Computed values

reaction 3 Rh(acac)3(g) + 4/3 Si3H8(g) → Rh3Si4(s) + 9 CH3CCH(g) + 63/8 CH2CO(g) + 9/4 CO2(g) + 16/3 H2(g) + 45/8 H2O(g), acac: acetylacetonate | r2SCAN+rVV10//rev-vdW-DF2 (remark: this method missed its lab check, putting depositions too far uphill) | electronic contribution to the reaction energy 24.74 eV | Gibbs free energy change at 200 °C for gaseous reactants and products each at 1 bar 2.95 eV | Gibbs free energy change at 300 °C for gaseous reactants and products each at 1 bar -1.10 eV | Gibbs free energy change at 400 °C for gaseous reactants and products each at 1 bar -5.12 eV
the reaction Mo(N(CH3)2)2* + H* → Mo(N(CH3)2)* + HN(CH3)2* on Mo(111) | r2SCAN+rVV10//rev-vdW-DF2 (remark: the same calculation in rev-vdW-DF2 missed its lab check; a lower minimum lies just before the saddle) | E_act vs. separately adsorbed reactants 1.61 eV
D022 Al3Nb(112) with a flat, clean surface, p(1×1) cell | PBEsol + Boltzmann transport (remark: the same calculation in r2SCAN missed its lab check on pure metals) | 1 - p (0 for a specular surface) 0.714 | direction-averaged (ρ − ρ_bulk)·d per surface of a thick film 104.39 μΩ cm nm | resistivity size-effect coefficient per surface, Δρ × t, thick-film limit, transport along [111̄] 157.67 μΩ cm nm | resistivity size-effect coefficient per surface, Δρ × t, thick-film limit, transport along [11̄0] 51.33 μΩ cm nm | diffuse scattering fraction 1 - p before relaxation (0 for specular scattering) 0.705 | slope of film resistivity versus inverse thickness per surface, thick-film limit, if surface scattering were fully diffuse 146.17 μΩ cm nm
a free-standing (010) film of 6 cation layers cut from antipolar orthorhombic (Pbca) HfO2, indexed on a 10.0 × 5.2 × 5.0 Å cell, with 5 H2O taken up on each face per 50 Å² cell | one-shot HSE06 on r2SCAN+rVV10 orbitals and geometries (remark: not checked against measurements; some molecules are loosely bound and turn easily; sensitive to the arrangement of H; the k-mesh can miss a band edge) | ionisation energy I (mean of top and bottom faces) 6.74 eV | EA (average of both surfaces) 0.80 eV | calculated bandgap energy (counting any surface states) 5.9 eV
Si, Zn on a lattice site complexed with an O interstitial, q = -1, S = 1/2, approximate Cs symmetry | hybrid DFT (HSE06) | net unpaired spin on all oxygen atoms combined 0.05 electrons | net unpaired spin on all silicon atoms combined 0.81 electrons | net unpaired spin on all zinc atoms combined 0.14 electrons
pseudomorphic Ti film on Fe(100) | DFT (PBEsol) (remark: the same calculation in r2SCAN+rVV10 missed its lab check on wetting) | ΔE per atom for adding monolayer 1 from unstrained bulk metal (< 0 for wetting) -0.72 eV | ΔE_f (ML 2) per atom vs. unstrained bulk metal 0.03 eV | ΔE_f (ML 3) per atom vs. unstrained bulk metal 0.08 eV | surface energy change Δγ at 1 ML, with the film metal referenced to its bulk -1.48 J/m^2 | E_b per atom at 1 ML vs. free atoms (positive = bound) 6.54 eV | energy per film atom to move the first monolayer from on top of the substrate to just below its top layer 0.30 eV
otherwise H-passivated Ge(001)-2×1 surface with Si as the topmost atomic layer, reaction Cl* + H* → HCl(g) (recombinative desorption; both atoms leave one Si atom) with both atoms from the first of two neighbouring top atoms that aren't dimerised (SiH-Cl and SiH-H), in-plane supercell area 2.56 nm² | rev-vdW-DF2//r2SCAN+rVV10 (remark: not checked against measurements) | reaction energy with products at infinite separation 2.24 eV | ΔE(ads. products), pre-desorption reaction energy 2.00 eV | desorption energy of the gaseous product 0.24 eV
gas-phase dissociative electron attachment e⁻ + SiCl3(dmae) → SiCl3⁻ + dmae, dmae: 2-dimethylaminoethoxo | PBE0-D3(BJ)//ωB97X-D3(BJ) (remark: not checked against measurements) | thermochemical reaction threshold ΔE(0 K) 1.91 eV
reaction intermediate for cleavage of the Hf–O bond in Hf(OH)₃-OHf(OH)₃ (HfO₂ cluster model) by NH₃ in aqueous solution, 3 further explicit waters, etchant at 1 mol/L, a path on which the metal first binds the new group; at this point: with the bond whole and a new group other than water on the metal | B3LYP-D4/C-PCM | Hf(central)–O(leaving) bond length 2.209 Å | interatomic distance between Hf and N in the new bond 2.399 Å | entering group–reaction centre–leaving group bond angle 85 deg
amorphous InGaZnO4 of low density (5.24 g/cm³), In atom (with a share of the trapped electrons; neighbours O at 2.10, 2.25, 2.26 and 2.30 Å; nearest metal In at 2.74 Å; 1.98 Å from the defect) at an O vacancy holding one H (charge -1; as H on metal; the missing O was bonded to 2 In and 1 Ga; nearest metals In at 1.6 Å, In at 2.0 Å, In at 2.9 Å, In at 3.5 Å and Ga at 3.5 Å) | DFT (r2SCAN) (remark: a learned potential made the glass; metals trap two of the electrons, and in HSE06 such forms are almost never as stable as charge +1) | n_s(defect) − n_s(no defect) within the same atom's sphere 0.11
gas-phase cleavage of the parent ion IrClBr₂⁺ into the fragment ion IrClBr⁺ and atomic Br | ωB97M-V//ωB97X-D3(BJ) (remark: not checked against measurements; a ground state's spin is unsure) | fragmentation energy at 0 K 2.29 eV
one adsorbed Pt atom on an Ru(0001) substrate | r2SCAN+rVV10 (remark: this method missed its lab check on metal adatoms) | E_ad, free-atom reference (negative for exothermic adsorption) -5.581 eV
aqueous reaction Al(OH)₂(H₂O)-OSi(OH)₃ + NH₃ (Al–O cleavage, Al silicate cluster model), 3 additional explicit H₂O, etchant at 1 mol L⁻¹, path starting with binding of the new group at the metal center | ωB97M-V/C-PCM//B3LYP-D4 (remark: this method missed its lab check; includes the metal's uptake of water; the metal may hold too few waters; forms with a further bridge, which can be much lower, were left out) | Gibbs free energy of the reactant complex relative to the separated reactants at 25 °C -41.9 kJ/mol | relative Gibbs energy of TS1 (Al-N formation, 25 °C, separated reactants taken as zero) 3.8 kJ/mol | ΔG for forming the first intermediate, with the bond unbroken and a new non-water ligand on the metal, from the separate reactants at 25 °C -20.1 kJ/mol | ΔG(TS2, 2 H transfers) vs. separated reactants at 25 °C 10.1 kJ/mol | free energy of intermediate 2, with the bond unbroken and a new non-aqua ligand on the metal centre, relative to the isolated reactants at 25 °C -5.4 kJ/mol | ΔG(TS3, Al–O cleavage) vs. separated reactants at 25 °C 6.5 kJ/mol
WSi₂ in I4/mmm, cleavage along the (112) plane, C11b structure, cleaved between layers 0.67 Å apart, both surfaces Si-terminated | DFT (r2SCAN) | rigid-body separation energy E_sep at a crack opening of 1.05 Å 3.815 J/m^2 | rigid-body separation energy E_sep at a crack opening of 1.4 Å 4.798 J/m^2 | rigid-body separation energy E_sep at a crack opening of 1.9 Å 5.437 J/m^2 | rigid-body separation energy E_sep at a crack opening of 2.6 Å 5.728 J/m^2 | rigid-body separation energy E_sep at a crack opening of 3.6 Å 5.865 J/m^2 | unrelaxed cleavage energy at full separation 5.928 J/m^2
an isolated pair of neutral Ar and Xe atoms, lowest electronic state found, relative to the separate atoms | scalar-relativistic ωB97M-V (remark: the same calculation in r2SCAN missed its lab check on noble gases' repulsion below 80 eV) | interatomic potential at 0.6 Å 1008.2 eV | interatomic potential at 0.7 Å 612.9 eV | interatomic potential at 0.8 Å 399.5 eV | interatomic potential at 0.9 Å 271.9 eV | interatomic potential at 1 Å 190.5 eV | interatomic potential at 1.1 Å 135.0 eV
H-loss channel forming InH(OH)⁻ in DEA to gaseous InH₂(OH) | ωB97M-V//ωB97X-D3(BJ) (remark: not checked against measurements) | thermochemical reaction threshold ΔE(0 K) 1.24 eV
elementary step O₃* → O₂* + O* on O-covered Rh(111) with 9.9 preadsorbed O atoms per nm², slab cell with a surface area of 1.01 nm² | RPBE//rev-vdW-DF2 (remark: the layer rearranges into a higher form than its reference, and a lower one may exist; it may split as it lands; the saddle has no imaginary mode on a rigid slab; the search may have missed a lower arrangement of the layer) | E_TS − E_IS, with the adsorbed reactant as initial state 0.13 eV
wurtzite AlN with La on 8.33% of the cation sites, (0001) film at -2% biaxial strain, one quasi-random Al44La4N48 cell | r2SCAN+rVV10 (remark: not checked against measurements) | stiffened longitudinal acoustic velocity along c 10.07 km s⁻¹
TiRuP in P6̄2m, structure optimized with r2SCAN | DFT (r2SCAN) | mean Fermi velocity v_F 2.16 ×10⁵ m/s
the reaction CH2CH(CH)O* → CH2CHO* + CH* on Ir(111) | rev-vdW-DF2 (remark: this method missed its lab check) | E_TS − E_IS, with the adsorbed reactant as initial state 0.36 eV
gaseous SnH2I⁺, singlet, cation of: dihydridoiodotin | ωB97X-D3(BJ) | stockholder (Hirshfeld) charge on Sn 0.79 e | charge on each hydrogen atom by Hirshfeld partitioning 0.01 e | stockholder (Hirshfeld) charge on I 0.18 e
bare W(110) as against amorphous HfO₂ with 6.7 × 10¹⁴ OH/cm², initial uptake of MoO2Cl2 after the inhibitor acetylacetone (enol) (100 Pa; a full layer wherever it stays), precursor gas at 10 Pa | transition-state theory on r2SCAN+rVV10 (no better than guessing on published processes) (remark: this method missed its lab check on sticking probabilities; first steps on ideal surfaces, not a film's selectivity; one patch of a glass that a learned potential made; this approach missed its lab check on selectivity; uptake on HfO2 is rough; uptake on W(110) is rough) | orders of magnitude by which uptake on W(110) is faster than on HfO₂ at 250 °C 3.5 | orders of magnitude by which uptake on W(110) is faster than on HfO₂ at 400 °C 2.8
gaseous SeH(SiMe3), name: hydrido(trimethylsilyl)selenium | binary-encounter-Bethe (BEB) theory on Hartree-Fock orbitals with an ωB97M-V threshold (remark: not checked against measurements) | electron-impact ionization rate constant (Maxwellian EEDF, T_e = 2 eV) 5.7e-16 m³/s | electron-impact ionization rate constant (Maxwellian EEDF, T_e = 3 eV) 4.1e-15 m³/s | electron-impact ionization rate constant (Maxwellian EEDF, T_e = 5 eV) 2.5e-14 m³/s | electron-impact ionization rate constant (Maxwellian EEDF, T_e = 10 eV) 1.2e-13 m³/s
bare Cu(111) slab, reaction HfCp(NMe2)3 → C11H22HfN3* + H* (by C-H scission; HfCp(NMe2)3 = (cyclopentadienyl)tris(dimethylamido)hafnium) at a full inhibitor layer of iodoethane (bound by EtI → C2H5* + I*; 2.7 per nm²), less one molecule per cell,, in-plane cell area 1.48 nm² | r2SCAN+rVV10 (remark: not checked against measurements; a product has no bond to the surface, and might desorb) | ΔE_rxn (separated reactants → adsorbed products) -0.65 eV